{"formula": "ZrNbN", "sg": "P4/nmm", "case": "(101) surface, 9.1 Å film", "xc": "HSE12s", "density of states within about 0.2 eV of the Fermi energy [states/eV per atom]": 0.602}
{"formula": "paramontroseite VO₂(100)", "case": "9.3 Å thick layer", "xc": "DFT (r2SCAN)", "density of states within about 0.2 eV of the Fermi energy [states/eV per atom]": 0.303, "spin polarisation near the Fermi level [%]": 100, "maximum atom-resolved spin moment [μB]": 1.065}